r²SCAN+D3(BJ) run on LaH2Cl (C2/m) finished: theoretical band-gap energy = 2.65 eV
PBEsol run on Zr2IrCo (R-3m), neutral Co-on-Zr antisite, 32-atom cell, from the pure elements finished: E_f = 1.84 eV
r²SCAN+rVV10 run on MoSi2-type AlCr2, Au replacing Cr, sublattice concentration 1/18 finished: density of electronic states g(E) within roughly 0.4 eV on either side of the Fermi level = 0.658 states/eV per atom
LDA run on F4Pd(100) surface (Fdd2), 11.5 Å thick (remark: doubtful: it includes the strain energy of another functional's geometry) finished: surface energy σ = 1.11 J/m^2
r²SCAN+D3(BJ) run on CaI4Sr (P2/m), Te replacing I (next to 1 Ca and 2 Sr), sublattice concentration 1/16 finished: substitution energy E_sub = 2.62 eV
MACE-MPA-0 (machine-learned potential) run on NbPt12Ti3 (P4/mmm), neutral Ti vacancy (site 1 of 2), 32-atom simulation cell, with respect to the elemental phases finished: E_f = 3.04 eV
PBEsol run on Cu6Ni5 (C2/m) finished: average distance between Cu and its 12 nearest neighbours = 2.487 angstrom
r2SCAN run on Cu7Nb6(10-11) surface (R-3m), 12.6 Å thick finished: nearest-neighbor distance averaged over all atoms = 2.534 angstrom, film thickness (nucleus to nucleus) = 11.91 angstrom, smallest interatomic separation = 2.422 angstrom
N12 run on ScGeSe (P4/nmm) finished: theoretical band-gap energy = 0.00 eV
HSE06 run on CuNiSc(110) surface (I4mm), 6.8 Å thick finished: work function φ = 3.54 eV
AK13 run on Sr4HfCoO8 (Cmmm) finished: largest local spin magnetic moment μ_spin = 0.911 μB
LDA run on Pt2Se3Te (Pm), Bi replacing Te, sublattice concentration 1/4 finished: density of electronic states g(E) within roughly 0.4 eV on either side of the Fermi level = 0.304 states/eV per atom
r2SCAN run on CGeY3 (Cmcm), neutral interstitial N, 30-atom simulation cell, with respect to the elemental phases finished: E_f = -2.58 eV
r²SCAN+SOC run on LaLi3Nb4O12 (Im-3), Bi replacing Nb, sublattice concentration 1/8 finished: density of electronic states g(E) within roughly 0.4 eV on either side of the Fermi level = 0.114 states/eV per atom
PBEsol run on Al4PtSi (R-3m) finished: formation enthalpy = -0.45 eV per atom
PBEsol+D3(BJ) run on Cu2S4SnZn (I-4), Se replacing Zn, sublattice concentration 1/4 (remark: doubtful: it includes the strain energy of another functional's geometry) finished: substitution energy E_sub = 3.14 eV